DFT results

S in a void of the film (site 3, with 3 Ti and 2 Si as neighbours) at a contact of amorphous Ti0.62(Si,Ge)0.38 on Si0.5Ge0.5, sample 4 by PET-MAD (a learned potential, unrelaxed) → E_seg relative to the bulk -0.563 eV
Mo Σ5(310) GB + 2 C_i (sites 1, 3) in a ×3 cell by PET-MAD (a learned potential) → segregation energy per point defect -1.09 eV, E_GB 0.906 J m-2, GB expansion e_GB 0.412 angstrom
amorphous Ti0.50(Si,Ge)0.50 contact on Si0.5Ge0.5 (sample 9) with the Ge atom at site 4 of layer 1 (coordinated to 3 Ti, 2 Ge and 1 Si) replaced by Al by r2SCAN (VASP, relaxed) → E_seg relative to the bulk -0.451 eV, ΔΦ_Bn 0.171 eV, extra volume due to the impurity atom -1.19 Å^3
Ru(11-22) GB with S_Ru at the expanded site by PET-MAD (a learned potential) → segregation energy per point defect 0.221 eV, E_GB 0.684 J m-2, GB expansion e_GB 0.739 angstrom